Within RPBE//r2SCAN+rVV10, the removal of one surface atom as SiBr2(g) on Si(110) with one H on every top Si atom after H→Br exchange of 4.8 per nm² (1.25 nm² cell) (remark: not checked against measurements; an upper bound) is found to have a lowest-energy removal cost among the sites examined, any ligands taken off the surface of 3.43 eV.
Within HSE06//r2SCAN+rVV10, the removal of one surface atom as SiF4(g) on α-quartz SiO2(0001) with 9.7 OH per nm² before adsorption, all in geminal Si(OH)2 pairs, after taking up 5.6 HF per nm² (1.44 nm² cell) (remark: not checked against measurements; an upper bound) is found to have a lowest-energy removal cost among the sites examined, any ligands taken off the surface of 2.73 eV.
Within r2SCAN+rVV10, the removal of one surface atom as TiO2(g) on initially bare TiN(100), after replacing 8.4 N per nm² by 2 O each (0.71 nm² cell) (remark: not checked against measurements; a rebuilt layer, which a real surface needn't reach; an upper bound) is found to have a lowest-energy removal cost among the sites examined, any ligands taken off the surface of 10.17 eV.
Within RPBE//r2SCAN+rVV10, the removal of one surface atom as GeF4(g) on initially bare Si0.5Ge0.5(100), with buckled dimers (p(2×2)), after adsorbing 3.3 HF per nm² (1.23 nm² cell) (remark: not checked against measurements; an upper bound; one random arrangement of the alloy) is found to have a lowest-energy removal cost among the sites examined, any ligands taken off the surface of 8.04 eV.
The removal of one surface atom as Mo(g) on bare Mo(100) following fluorine adsorption, 2.5 × 10¹⁴ cm⁻² F added (0.79 nm² cell) was studied in RPBE//r2SCAN+rVV10 (remark: not checked against measurements; a rebuilt layer, which a real surface needn't reach; an upper bound; r2SCAN+rVV10's magnetism here may be an artefact), where its lowest-energy removal cost among the sites examined, any ligands taken off the surface equals 5.72 eV.
Within rev-vdW-DF2//r2SCAN+rVV10, the removal of one surface atom as HfF4(g) on hydroxylated (001)-oriented monoclinic HfO2 with 7.6 bridging OH nm⁻², plus 5.7 adsorbed HF nm⁻² (1.05 nm² cell) (remark: not checked against measurements; a rebuilt layer, which a real surface needn't reach; an upper bound) is found to have a lowest-energy removal cost among the sites examined, any ligands taken off the surface of 6.13 eV.
The removal of one surface atom as CuO(g) on initially bare Cu(110), after adsorbing 2.8 O per nm² (0.72 nm² cell) was studied in r2SCAN+rVV10 (remark: not checked against measurements; a rebuilt layer, which a real surface needn't reach; an upper bound), where its lowest-energy removal cost among the sites examined, any ligands taken off the surface equals 6.44 eV.
Within RPBE//r2SCAN+rVV10, the removal of one surface atom as AlCl(g) on bare Al(110) following chlorine adsorption, 1.1 × 10¹⁴ cm⁻² Cl added (0.90 nm² cell) (remark: not checked against measurements; an upper bound) is found to have a lowest-energy removal cost among the sites examined, any ligands taken off the surface of 1.73 eV.